Simulation summary

- bare TiSi2 (001) substrate (C54 phase), surface Si atom (bonded to 2 Si and 3 Ti, and to C of the adsorbate; 0.1 Å below the adsorbate-free surface's top heavy atom) beside intact adsorbed CH2, adsorbate coverage of 0.64 per nm²: RPBE ΔSCF on r2SCAN+rVV10 geometries (remark: its lab check passed, but had no case like this; the thin slab distorts; the surface is metastable, as it has a lower form) Si 2p3/2 core-level binding energy relative to E_F (calibrated against one experimental peak) 99.49 eV, ΔBE(Si 2p3/2) vs. the substrate peak 0.41 eV
- bare 4H-SiC(11-20), Si atom (bonded to 3 C and Cl) of intact adsorbed SiMe3Cl, coverage 0.93 per nm²: PBEsol ΔSCF on r2SCAN+rVV10 geometries (remark: its lab check passed, but had no case like this; at best metastable, as a reacted form is lower; less sure, as electrons probably drifted into a level that the hole pulls down) Si 2p3/2 core-level binding energy (CLBE, from the surface's pre-adsorption vacuum level, aligned to one measured peak) 107.04 eV, ΔBE(Si 2p3/2) vs. the substrate peak 1.47 eV
- α-cristobalite SiO2(101) surface with 2.4 OSi(CH3)3 and 2.4 OH groups per nm², surface Si atom (bonded to O and 2 C, and to N of the adsorbate; 1.5 Å below the adsorbate-free surface's top heavy atom) beside reacted NH (turned into CH4N (with CH3 from the slab, on Si)), adsorbate coverage of 0.61 per nm²: HSE06 ΔSCF on r2SCAN+rVV10 geometries (remark: its lab check passed, but had no case like this; one of several forms of this termination; other products may be lower) Si 2p3/2 core-level binding energy (CLBE, from the surface's pre-adsorption vacuum level, aligned to one measured peak) 106.29 eV, ΔBE(Si 2p3/2) vs. the substrate peak -1.58 eV
- clean (111) surface of rhodium, Si atom (in Cl3Si; bonded to 3 Cl, and to 2 Rh of the surface) of the adsorbed product of the step SiCl4 → SiCl3* + Cl*, adsorbate coverage of 1.01 per nm²: PBEsol ΔSCF on r2SCAN+rVV10 geometries (remark: its lab check passed, but had no case like this; the product may have lower forms) Si 2p3/2 core-level binding energy relative to E_F (calibrated against one experimental peak) 101.39 eV
- bare Mo(110), Si atom (bonded to 3 H, and to 3 Mo of the surface) of intact adsorbed SiH3, coverage 0.89 per nm²: PBEsol ΔSCF on r2SCAN+rVV10 geometries (remark: its lab check passed, but had no case like this; at best metastable, as a reacted form is lower) Si 2p3/2 core-level binding energy relative to E_F (calibrated against one experimental peak) 99.78 eV